r2SCAN+rVV10 run on Pr2UN3 (C2/m), neutral N vacancy, N-rich finished: ΔE_f = 4.26 eV
r2SCAN run on Ca₃Ga₂Pt₂ (Pbcm, #57), neutral Va_Ca center, Ca-rich finished: ΔE_f = 2.43 eV
HSE06 run on GaGe₂NaO₆ pyroxene, neutral Va_O center, O-rich finished: ΔE_f = 3.53 eV
r2SCAN+rVV10 run on AgBiS₂ (silver bismuth sulfide) (Pnma, #62), neutral Va_S center, S-rich finished: ΔE_f = 1.53 eV
r2SCAN run on double perovskite FeMn₂O₆Re, neutral Va_O center, O-rich finished: ΔE_f = 3.99 eV
r2SCAN+rVV10 run on ordered Cd₀.₂₅Zn₀.₇₅S (P-43m, #215), neutral Va_Zn center, Zn-rich finished: ΔE_f = 4.61 eV
HSE06 run on chalcopyrite AgAlSe2 (I-42d), neutral Se vacancy, Se-rich finished: ΔE_f = 3.19 eV
r2SCAN+rVV10 run on AgInMg₂Te₄ (I-42m, #121), neutral Va_Te center, Te-rich finished: ΔE_f = 2.76 eV
r2SCAN run on orthorhombic cadmium stannate, neutral Va_O center, O-rich finished: ΔE_f = 3.18 eV
r2SCAN+rVV10 run on AgAsIn₂Se₂ (I-4m2, #119), neutral Va_Ag center, Ag-rich finished: ΔE_f = 0.51 eV
r2SCAN run on Hf₃MgN (Cmcm, #63), neutral Va_N center, N-rich finished: ΔE_f = 4.48 eV
r2SCAN run on Cu₃PSe₄ (copper selenophosphate) (Pmn2₁, #31), neutral Va_Cu center, Cu-rich finished: ΔE_f = -0.04 eV
r2SCAN run on Ag₂GeHgSe₃Te (P1, #1), neutral Va_Ag center, Ag-rich finished: ΔE_f = 0.50 eV
r2SCAN run on As₃Sr₂Zn₂ (C2/m, #12), neutral Va_Zn center, Zn-rich finished: ΔE_f = 1.00 eV
r2SCAN run on GeInSe (R-3m, #166), neutral Va_Se center, Se-rich finished: ΔE_f = 2.62 eV
r2SCAN+rVV10 run on N₄SnSr₄ (P-1, #2), neutral Va_N center, N-rich finished: ΔE_f = 1.20 eV
r2SCAN run on Al₃MnTa₂ (R-3m, #166), neutral Va_Mn center, Mn-rich finished: ΔE_f = 1.82 eV
r2SCAN run on wurtsalt ZnZrN2 (P3m1), neutral Zn vacancy, Zn-rich finished: ΔE_f = 3.73 eV
r2SCAN run on MgSb₄Si₂Zn (I-4, #82), neutral Va_Si center, Si-rich finished: ΔE_f = 1.21 eV
r2SCAN run on Lu₂O₆W (P2/c, #13), neutral Va_W center, W-rich finished: ΔE_f = 14.20 eV
r2SCAN run on α-bismuth ferrite, neutral Va_O center, O-rich finished: ΔE_f = 3.92 eV
r2SCAN run on InGa2N3 (Cmc21), neutral N vacancy, N-rich finished: ΔE_f = 2.32 eV
r2SCAN run on AgSnSr (Pnma, #62), neutral Va_Sr center, Sr-rich finished: ΔE_f = 3.08 eV
r2SCAN+rVV10 run on Bi₃S₆Sb (P2₁/m, #11), neutral Va_S center, S-rich finished: ΔE_f = 1.77 eV